Cr3MnIr12 (P4/mmm); r2SCAN; bulk elastic modulus: 310 GPa